Computed values

Ir$_{4}$Co in No. 12, neutral Co antisite on the Ir site, periodic cell with 30 atoms; PBEsol (remark: doubtful: it relaxed to a cell whose proportions differ from the given one's by over 8%); density of states within about 0.4 eV of the Fermi level: 1.166 states/eV per atom; spin polarisation near the Fermi level: -2.07 %; net spin moment of the cell: 8.886 μB; largest spin moment on one atom: 1.183 μB
NbSiSe in No. 129, freestanding sheet, 1-layer-thick film; LDA; work function: 4.80 eV
La8As3Se5 in R-3m, I substituting for Se (site 1 of 3), 1 in 10; LDA (remark: doubtful: it includes the strain energy of another functional's geometry); substitution energy: 1.47 eV
Mg$_{2}$ZrTi in No. 99, (110) slab, 8.4 Å thick film; LDA (remark: doubtful: it includes the strain energy of another functional's geometry); surface energy: 1.39 J/m2
Zn4SeTe3 in P3m1; PBEsol; shear modulus (Hill average): 24.24 GPa; Young's modulus (Hill average): 63.06 GPa; elastic constant C11: 86.89 GPa; elastic constant C12: 38.99 GPa
WMoSSe$_{3}$ in No. 10, freestanding sheet, 2 layers thick; optB88-vdW (remark: doubtful); mean electron mass: 0.66 m_e
Zr$_{2}$SSe$_{3}$ in No. 31; rev-vdW-DF2; hole mass (harmonic mean over directions): 0.266 m_e
K4CdP2 in R-3m; PBEsol; bulk modulus: 18 GPa